Simulation summary

compound, symmetry, system, functional, remark, formation energy [eV]
ScZn3Zr2, "P4/mmm, no. 123", "V_Zr⁰ defect, 24-atom host supercell, chemical potentials taken from the elemental phases", vdW-DF-cx, doubtful: it includes the strain energy of another functional's geometry, 2.40